Calculated properties

At the PBEsol ΔSCF on r2SCAN+rVV10 geometries level, a C atom (bonded to 3 H and N; one of 8 alike) of intact adsorbed Zr(NMe2)4 on fluorinated monoclinic HfO2(-111), with 18.3 F per nm² (coverage 0.76 per nm²) (remark: not checked against measurements; the surface is metastable, as it has a lower form; a bond of the surface opens) shows a ΔBE C 1s vs. isolated Zr(NMe2)4 molecule (C bonded to 3 H and N, 8-atom average) of 1.32 eV.

At the rev-vdW-DF2 level, the band of the symmetric C-H stretch of CH3 bonded to N (5 modes per cell) at the reacting site after the step Hf(NMe2)4 → Hf(NMe2)3* + NMe2* on p(2×2) buckled-dimer reconstruction of clean Ge(100) (cell covering 1.3 square nanometres) (remark: the product may have lower forms) shows an intensity-weighted harmonic frequency ΣI_iω_i/ΣI_i of 2870 cm^-1.

According to r2SCAN meta-GGA, Nb interstitial migration in trigonal W2C (tungsten hemicarbide) in P-31m, No. 162 has a Q_Bader(Nb), lowest-energy state of 1.36 e, a Nb magnetic moment in the lowest-energy configuration of 0 μ_B, a relaxation volume in the lowest-energy state of 18.9 Å3, a minimum Nb-C distance in the ground state of 2.15 Å and a minimum Nb-W distance in the ground state of 2.75 Å.

According to RPBE//r2SCAN+rVV10, the etch step (*Si)3SiBr + Cl(g) → Si-Cl-Si, with the radical bridging the two atoms whose bond has parted (Cl• breaking the Si-Si back bond) on Si(111) with one Br on each top Si atom (simulation cell with a 1.15 nm² cross-section parallel to the surface) (remark: not checked against measurements; without the halogen atom's spin-orbit coupling) has a ΔE_rxn (separated reactants → product, most favourable site found) of 1.17 eV.

At the DFT (PBEsol) level, Ni_1 on Os(0001) (remark: the same calculation in r2SCAN+rVV10 missed its lab check on barriers) shows a lowest hopping diffusion barrier of 0.349 eV.

According to rev-vdW-DF2, the band of the O-H stretch of OH bonded to Ru and Si (one mode per cell) at the reacting site after the step O-Ru(C5H5)* + HCOOH → O-Ru(O2CH)* + CpH (earlier: RuCp2 binds at O-H and loses Cp as CpH) on α-cristobalite SiO2(101) surface with 4.9 single silanol groups per nm² (cell covering 1.6 square nanometres) (remark: not checked against measurements; the product may have lower forms) has an IR intensity per cell with the field normal to the surface of 30 km/mol.

At the r2SCAN+rVV10 level, the band of the scissor of NH2 bonded to Si (5 modes per cell) at the reacting site before the step Ru(dmbd)(CO)3 → Ru(dmbd)(CO)2* + CO (dmbd = 2,3-dimethylbutadiene) on β-Si3N4(0001) with surface densities of 6.0 nm⁻² for NH2 and 6.0 nm⁻² for NH (cell covering 1.5 square nanometres) (remark: not checked against measurements) shows an IR intensity per cell with the field normal to the surface of 160 km/mol.

According to r2SCAN ΔSCF on r2SCAN+rVV10 geometries, a C atom (in C4H9O; bonded to O and 3 C) of the adsorbed product of the step OH* + tBuOH → OtBu* + H2O on hydroxylated w-ZnO(0001) with a bridging OH coverage of 5.6 nm⁻² (adsorbed at a surface density of 0.92 × 10¹⁴ per cm²) (remark: not checked against measurements; the slab has an unscreened polarization field; the product may have lower forms) has a core-level C 1s binding-energy shift (relative to C bonded to O and 3 C in gaseous tBuOH) of -2.23 eV, an initial-state part of the C 1s shift (relative to C bonded to O and 3 C in gaseous tBuOH) of -0.77 eV and a final-state (screening) part of the C 1s shift (relative to C bonded to O and 3 C in gaseous tBuOH) of -1.46 eV.

According to PBE0-D3(BJ)/SMD//B3LYP-D4, Si–H bond breaking in the native-oxide-on-silicon model Si(OSiH3)2(SiH3)–H by the HF2⁻ anion and NH4⁺ cation in aqueous solution (3 more waters included explicitly, 1 mol dm⁻³ etchant with its components already associated, proceeds associatively) (remark: this method missed its lab check) has a Gibbs free energy of activation ΔG‡ at 25 °C for the greatest climb from the reactants or any previously reached minimum of 59.9 kJ/mol and a log10(k_Eyring/s⁻¹) per bond at 25 °C with 1 mol/L pre-associated etchant of 2.3.

At the r2SCAN+rVV10//rev-vdW-DF2 level, Al(C2H5)3/NiAl(100) (Al-terminated) (remark: the same calculation in rev-vdW-DF2 missed its lab check on binding energies; some starts fell apart, so it may be short-lived) shows a G_ads (harmonic), 10 Pa, 200 °C of -0.29 eV, a G_ads (harmonic), 10 Pa, 300 °C of 0.00 eV and a G_ads (harmonic), 10 Pa, 400 °C of 0.29 eV.

According to HISS, a N-site vacancy neighboring Hf substituting for Al in AlN (aluminium nitride) (total spin moment of 1 μB in the -1 charge state and 0 μB in the -2 charge state) has a configuration coordinate displacement ΔQ for the -1/-2 transition of 1.24 amu^½ Å and a largest single-atom relaxation between charge states -1 and -2 of 0.10 Å.

At the HISS level, a Si dangling bond (backed by two Si and one O) with added S near the interface of HfO2 on Si(001) (0.5 Å into the Si from interface 1, the upper (001) face of Si against HfO2) (remark: one site in one model; a lower structure may be missing; the passivant also bonds to other atoms; the defect moves or rebonds away from this site; the same calculation in HSE06 missed its lab check) shows an Et − Ev (+1/-1), Si of 0.45 eV.

According to PBEsol ΔSCF on HSE06 geometries, an added O atom (bonded to 3 Al at 1.80 to 1.91 Å; 2.8 Å into the amorphous Al2O3 from the interface) at interstitial O (charge -2; 2.8 Å into the amorphous Al2O3 from the interface) in a stack of amorphous InGa3Zn2O8 capped with amorphous Al2O3 (remark: atoms' shifts narrowly missed their lab check; one small model of the interface; includes a wider rearrangement of the stack) has an O 1s core-level shift with respect to the mean binding energy in the interior of a-Al2O3 without the defect of -2.30 eV, an O 1s initial-state shift with respect to the average binding energy in the interior of the amorphous Al2O3 without the defect of -2.11 eV and a total minus initial-state O 1s BE shift, both measured from the mean line inside the amorphous Al2O3 with the defect absent of -0.19 eV.

According to r2SCAN meta-GGA, Cl on S's site next to N on S's site in 2H-MoS2 in P63/mmc (2H polytype, at the measured lattice, charge -1, Cs symmetry, local vibrational mode: the 3rd highest of 4) has a harmonic ¹⁴N → ¹⁵N isotope shift for the defect N atom of -15.7 cm^-1.

According to r2SCAN meta-GGA, an extra Ti atom in hydrogenated amorphous silicon nitride (SiN:H) with 20% H (charge +2, mean over cells' lowest sites) (remark: this method missed its lab check; the glass is a bond-switching model) has a separation of the titanium atom from its closest neighbor of 1.86 Å.

At the ωB97M-V//ωB97X-D3(BJ) level, the gas-phase dissociative ionization e⁻ + Ti(NCO)(NMe2)3 → Ti(NMe2)3 + NCO⁺ + 2 e⁻ (remark: not checked against measurements) shows a thermochemical onset at 0 K of 16.48 eV.